Q: What does PET-OMat-S (machine-learned potential) give for La2CoAg (#11) (remark: doubtful: it relaxed to a cell whose proportions differ from the given one's by over 8%)?
A: The lowest optical phonon frequency at Γ (imaginary shown as negative) is 38.29 cm-1.

Q: What does r2SCAN give for a Se_{Te} center in Sc2MnTeO8 (#65) (substituted fraction x = 1/4)?
A: The a-axis lattice constant is 6.469 Å, the lattice parameter b is 6.779 Å, the unit-cell edge length c is 6.066 Å, the ⟨d⟩ from the doped site to its 6 NNs is 1.824 Å and the atomic volume change ΔΩ/Ω_0 is -1.247 %.

Q: What does r2SCAN+D3(BJ) give for the (100) surface of MgZr3N4 (I4/mmm) (11.3 Å film)?
A: The surface energy is 1.89 J/m².

Q: What does r2SCAN+D3(BJ) give for Ru2Ag3AuO10 (#25)?
A: The mean Au–neighbor distance (4 nearest neighbors) is 2.041 Å.

Q: What does HSE12s give for a free-standing 2D crystal of Mo2Se3Te (remark: doubtful)?
A: The IP is 5.86 eV.

Task: estimate the PBEsol result for K3Na3Pt3SbTe5 (#8) (two dopants in close proximity) (remark: doubtful: the reference from which the result counts may be unsound).
Answer: pair interaction energy (negative = attractive) -0.258 eV

Q: What does AM05 give for a (11-20)-oriented RuPtAl4 surface (#166) (6.2 Å thick)?
A: The density of states N(E) averaged over approximately E_F ± 0.2 eV is 0.499 states/eV per atom.

Task: estimate the HSEsol result for a S_{Se} center (site 1 of 3) in a sheet of gallium(II) selenide (substituted fraction x = 1/18).
Answer: conduction band minimum below the vacuum level 3.40 eV

Q: What does r2SCAN give for ScIn2AlGaN5 (#8)?
A: The G_Hill is 67.49 GPa, the modulus of elasticity (Hill average) is 177.8 GPa, the ScIn2Ga2N5–ScIn2Al2N5 mixing energy (Cm endmembers as reference) is 0.288 meV/atom, the Poisson's ratio from the Hill-averaged bulk and shear moduli is 0.317, the polycrystalline longitudinal elastic wave velocity v_l is 6.771 km s⁻¹ and the polycrystalline transverse sound velocity is 3.502 km s⁻¹.

Q: What does MACE-MPA-0 (machine-learned potential) give for the (110) surface of MgFe4Rh5 (P4/mmm) (8.4 Å film)?
A: The surface energy is 1.77 J/m².

Task: estimate the RPA@r2SCAN result for LiMg2Ni3H9 (#164).
Answer: E_f -0.14 eV/atom

Q: What does rMS-RPBEl give for a Sb_{Se} center (next to 1 Ta and 2 W) in a sheet of TaWS2Se2 (substituted fraction x = 1/12) (remark: doubtful: it includes the strain energy of another functional's geometry)?
A: The energy of substitution is 1.71 eV.

Task: estimate the PET-MAD-S 1.6 (machine-learned potential) result for Sc2NbB6 (#191).
Answer: B_0 182 GPa

Task: estimate the r2SCAN result for a Se_{S} center in Zn4O3S (#121) (substituted fraction x = 1/4).
Answer: computed max. energy gap near E_F 1.211 eV and computed energy gap between occupied and unoccupied states 1.211 eV

Task: estimate the GW (G₀W₀@r2SCAN) result for MgCdZn2Te4 (Cm).
Answer: computed band gap E_g 2.06 eV

Q: What does PET-OMat-S+D3(BJ) (machine-learned potential) give for a Bi_{Sb} center in La2CuSbS5 (#46) (substituted fraction x = 1/4)?
A: The energy of substitution is 0.01 eV.

Q: What does r2SCAN give for a neutral Co-on-In antisite (7-fold site) in Co3In7 (Im-3m) (40-atom cell, In-rich)?
A: The defect formation enthalpy ΔH_f is 0.97 eV.

Q: What does PBEsol give for Nb7Ru (#139)?
A: The density of states N(E) averaged over approximately E_F ± 0.4 eV is 0.863 states/eV per atom.

Task: estimate the r2SCAN result for the (10-11) surface of Mg3Ni2In2 (R-3m) (11.5 Å film).
Answer: mean nearest-neighbour distance 2.644 Å, vertical distance between the film's topmost and bottommost nuclei 9.763 Å and shortest interatomic contact 2.579 Å

Q: What does SevenNet-l3i5 (machine-learned potential) give for the (001) surface of Sc6MnGa5 (Immm) (20.8 Å film)?
A: The surface energy is 0.83 J/m².

Q: What does HSE06+D3 give for a sheet of YTeBr (Pmmn) (1 layer)?
A: The IP is 5.96 eV.

Q: What does HSE06 give for WRh3 (#194)?
A: The density of states N(E) averaged over approximately E_F ± 0.4 eV is 0.538 states/eV per atom.

Experimentally, GaP0.75As0.25 (alloy, F-43m) has a band gap of 2.12 eV (300 K, indirect, single-crystal epitaxial film, optical measurement).
Task: estimate the PBEsol result for Ga4P3As (#160).
Answer: computed max. energy gap near E_F 1.212 eV and computed energy gap between occupied and unoccupied states 1.212 eV

Q: What does MS-PBEl give for a (110)-oriented ZrNbMn2 surface (#225) (6.5 Å thick)?
A: The density of states N(E) averaged over approximately E_F ± 0.2 eV is 0.988 states/eV per atom, the spin polarization near E_F is -38.70 % and the maximum atom-resolved spin moment is 2.949 μB.